Task: estimate the GGA-PBEsol result for polar orthorhombic (Pca21) HfO2 with Gd on 6.25% of the cation sites and compensating vacancies on 1.56% of the O sites ((111) film at 0% biaxial strain, one quasi-random Hf30Gd2O63 cell) (remark: not checked against measurements).
Answer: a 5.242 Å, lattice constant b 5.038 Å and unit-cell dimension along the c axis 5.080 Å

In the lab, Ca5Hg3 (I4/mcm) shows a = 8.183, c = 14.7 Å (Cr5B3 type).
Q: What does r²SCAN give for Ca5Hg3 in I4/mcm?
A: The lattice constant a is 8.166 Å and the length of lattice vector c is 14.732 Å.

Q: What does r²SCAN+rVV10 give for the 12-formula-unit anatase TiO2 cell containing 2 Gd_Ti and 1 oxygen vacancy (V_O) (most stable of the configurations tested, unstressed, P1 space group, axes in the ideal anatase setting with a ≤ b) (remark: not checked against measurements; the anatase cell is partly reconstructed)?
A: The lattice constant a is 3.601 Å, the lattice parameter b is 3.626 Å, the length of lattice vector c is 10.785 Å, the V/Z is 34.20 Å^3 and the max(abs(α − 90°), abs(β − 90°), abs(γ − 90°)) is 13.0 °.

Q: What does GGA-PBEsol give for layered hexagonal (held flat) Al0.67Sc0.33N with La on 2.08% of the cation sites (stress-free, one quasi-random Al31Sc16LaN48 cell) (remark: not checked against measurements)?
A: The a is 3.457 Å and the unit-cell dimension along the c axis is 4.297 Å.

Q: What does HSE give for wz-GaN:Ca,Zr with 16.7% Ca and 16.7% Zr as percentages of all cation sites (fully relaxed Ga32Ca8Zr8N48 supercell, one special quasi-random structure) (remark: not checked against measurements)?
A: The a is 3.362 Å and the unit-cell dimension along the c axis is 5.301 Å.

Task: estimate the GGA-PBEsol result for wz-AlN:Ca,Ti with 4.17% Ca and 4.17% Ti as percentages of all cation sites (fully relaxed Al44Ca2Ti2N48 supercell, one special quasi-random structure) (remark: not checked against measurements).
Answer: a 3.150 Å and unit-cell dimension along the c axis 5.004 Å

Task: estimate the r²SCAN result for wurtzite ZnO with Ga on 8.33% of the cation sites and compensating vacancies on 4.17% of the cation sites (stress-free, one quasi-random Zn42Ga4O48 cell) (remark: not checked against measurements).
Answer: a 3.236 Å and unit-cell dimension along the c axis 5.190 Å

Q: What does GGA-PBEsol give for Al0.75Sc0.25N:Ga (16.7 cat%), layered hexagonal structure with the layers fixed flat (in-plane cell vectors of the wurtzite phase's (0001) plane scaled by -1% biaxial strain, one special quasi-random Al28Sc12Ga8N48 cell) (remark: not checked against measurements)?
A: The a is 3.200 Å and the unit-cell dimension along the c axis is 4.603 Å.

Q: What does r²SCAN+rVV10 give for wz-AlN with a cation-site Lu concentration of 8.33% (film orientation (0001), 0% biaxial strain, Al44Lu4N48 simulation cell, one quasi-random structure) (remark: not checked against measurements)?
A: The a is 3.156 Å and the unit-cell dimension along the c axis is 5.009 Å.

Q: What does DFT-LDA give for perovskite SrTiO3:Zr (1 Zr_Ti per 8 f.u.) (stress-free, space group R3, pseudocubic axes a ≤ b ≤ c) (remark: not checked against measurements)?
A: The lattice constant a is 3.884 Å, the lattice parameter b is 3.884 Å, the length of lattice vector c is 3.884 Å, the V/Z is 58.58 Å^3, the average cation–anion–cation bond angle between linked octahedra is 166.5 ° and the max(abs(α − 90°), abs(β − 90°), abs(γ − 90°)) is 0.1 °.

Q: What does r²SCAN give for layered hexagonal phase of AlN with hafnium on 18.8% of the cation sites and a compensating cation-vacancy concentration of 6.25% of those sites, constrained to stay flat (fully relaxed Al36Hf9N48 supercell, one special quasi-random structure) (remark: not checked against measurements)?
A: The a is 3.381 Å and the unit-cell dimension along the c axis is 4.285 Å.

Q: What does GGA-PBEsol give for (Sc, Sb) co-doped anatase TiO2 (4 Sc_Ti + 4 Sb_Ti in 8 f.u.) (lowest-energy config. found, stress = 0, SG I-4m2, ideal anatase axes, a ≤ b) (remark: not checked against measurements)?
A: The lattice constant a is 3.926 Å, the lattice parameter b is 3.926 Å, the length of lattice vector c is 10.417 Å and the V/Z is 40.14 Å^3.

Task: estimate the r²SCAN result for polar orthorhombic (Pca21) HfO2 with Y on 12.5% of the cation sites and compensating vacancies on 3.12% of the O sites ((111) film at +2% biaxial strain, one quasi-random Hf28Y4O62 cell) (remark: not checked against measurements).
Answer: a 5.294 Å, lattice constant b 5.119 Å and unit-cell dimension along the c axis 5.147 Å

Q: What does DFT-LDA give for Al0.67Sc0.33N:B (16.7 cat%), layered hexagonal structure with the layers fixed flat (in-plane cell vectors of the wurtzite phase's (0001) plane scaled by -3% biaxial strain, one special quasi-random Al24Sc16B8N48 cell) (remark: not checked against measurements)?
A: The a is 3.103 Å and the unit-cell dimension along the c axis is 4.902 Å.

Q: What does DFT-LDA give for La-doped polar orthorhombic (Pca2_1) HfO2 with La on 6.25% of cation sites, compensating vacancies on 1.56% and uncompensated vacancies on 3.12% of the O sites (fully relaxed Hf30La2O61 supercell, one special quasi-random structure) (remark: not checked against measurements)?
A: The a is 5.200 Å, the lattice constant b is 4.992 Å and the unit-cell dimension along the c axis is 5.029 Å.

Task: estimate the r²SCAN+rVV10 result for Sr-doped rutile TiO2 with 2 Sr replacing Ti and 2 O vacancies per 8 formula units (lowest-energy arrangement identified, zero stress, space group P1, ideal rutile cell setting with a ≤ b) (remark: not checked against measurements; the rutile cell is probably only metastable; the rutile cell is partly reconstructed; functionals give different forms of the rutile cell).
Answer: lattice constant a 4.645 Å, lattice parameter b 4.884 Å, length of lattice vector c 3.244 Å, V/Z 35.85 Å^3 and max(abs(α − 90°), abs(β − 90°), abs(γ − 90°)) 9.9 °

Task: estimate the DFT-LDA result for germanium-doped wurtzite AlN (12.5% of the cation sites) with 4.17% compensating cation vacancies (fully relaxed Al40Ge6N48 supercell, one special quasi-random structure) (remark: not checked against measurements).
Answer: a 3.097 Å and unit-cell dimension along the c axis 4.959 Å

Q: What does DFT-LDA give for polar orthorhombic (Pca21) HfO2 with Sc on 6.25% of the cation sites and compensating vacancies on 1.56% of the O sites ((111) film at +1% biaxial strain, one quasi-random Hf30Sc2O63 cell) (remark: not checked against measurements)?
A: The a is 5.193 Å, the lattice constant b is 4.993 Å and the unit-cell dimension along the c axis is 5.032 Å.

Task: estimate the r²SCAN result for Hf0.5Zr0.5O2:Zn (Pca2₁, 3.12% cation-site substitution, 1.56% of O sites vacant for charge balance) (film orientation (001), -2% biaxial strain, Zr16Hf15ZnO63 simulation cell, one quasi-random structure) (remark: not checked against measurements).
Answer: a 5.155 Å, lattice constant b 4.948 Å and unit-cell dimension along the c axis 5.156 Å

Q: What does DFT-LDA give for Hf0.5Zr0.5O2:Ba (Pca2₁, 3.12% cation-site substitution, 1.56% of O sites vacant for charge balance) (film orientation (111), +2% biaxial strain, Zr16Hf15BaO63 simulation cell, one quasi-random structure) (remark: not checked against measurements)?
A: The a is 5.259 Å, the lattice constant b is 5.043 Å and the unit-cell dimension along the c axis is 5.070 Å.

Task: estimate the GGA-PBEsol result for a (001) superlattice of perovskite SrTiO3 and BaZrO3 (1 and 1 cation planes in turn, stress-free, space group Pc, pseudocubic axes a ≤ b) (remark: not checked against measurements).
Answer: lattice constant a 4.056 Å, lattice parameter b 4.056 Å, length of lattice vector c 4.034 Å, V/Z 66.37 Å^3, average cation–anion–cation bond angle between linked octahedra 166.3 ° and max(abs(α − 90°), abs(β − 90°), abs(γ − 90°)) 0.3 °

Q: What does r²SCAN give for Sr2Au6Ga3 in R-3c?
A: The a_hex is 8.484 Å and the c (hexagonal axes) is 21.912 Å.

Q: What does GGA-PBEsol give for perovskite SrHfO3 with 1 Ca for Hf and 1 O vacancy in 8 formula units (lowest arrangement found, stress-free, space group P1, pseudocubic axes a ≤ b ≤ c) (remark: not checked against measurements)?
A: The lattice constant a is 4.079 Å, the lattice parameter b is 4.097 Å, the length of lattice vector c is 4.098 Å, the V/Z is 68.46 Å^3, the average cation–anion–cation bond angle between linked octahedra is 155.4 ° and the max(abs(α − 90°), abs(β − 90°), abs(γ − 90°)) is 0.5 °.

Task: estimate the DFT-LDA result for rock salt AlN with Lu on 41.7% of the cation sites (stress-free, one quasi-random Al28Lu20N48 cell) (remark: not checked against measurements).
Answer: a 4.355 Å